First-principles data

CaCuGe in P6_3/mmc was studied in GAM (remark: doubtful: it relaxed to a cell whose proportions differ from the given one's by over 8%), where its formation energy equals -0.11 eV atom⁻¹.
Within hybrid DFT (HSE06), HgCdSSe in Pmm2 (remark: doubtful: it includes the strain energy of another functional's geometry) is found to have a formation energy of -0.50 eV atom⁻¹.
Cd2HgSe2Te in Cm was studied in AM05 (remark: doubtful: it includes the strain energy of another functional's geometry), where its formation energy equals -0.41 eV atom⁻¹.
Within optPBE-vdW, Cd2Zn2Se3Te in Cm (remark: doubtful: it includes the strain energy of another functional's geometry) is found to have a formation energy of -0.59 eV atom⁻¹.
InNbO4 in F-43m was studied in WC, where its formation energy equals -2.04 eV atom⁻¹.
Ti2HfSb in P4/mmm was studied in MS-PBEl (remark: doubtful: it includes the strain energy of another functional's geometry), where its formation energy equals -0.36 eV atom⁻¹.
CaZnSi in I4_1md was studied in N12, where its formation energy equals -0.30 eV atom⁻¹.
Within r2SCAN-L, Au2Al3 in P-3m1 is found to have a formation energy of -0.27 eV atom⁻¹.
Within LAK, LaV2Si2C in P4/mmm (remark: doubtful: it includes the strain energy of another functional's geometry) is found to have a formation energy of -0.61 eV atom⁻¹.
CsIF in I4/mmm was studied in DFT-PBEsol, where its formation energy equals -1.90 eV atom⁻¹.
Mo4ZnInC2 in P-6m2 was studied in r2SCAN+rVV10, where its formation energy equals -0.04 eV atom⁻¹.
Within DFT-PBEsol, LiAlS2 in P-4m2 is found to have a formation energy of -1.27 eV atom⁻¹.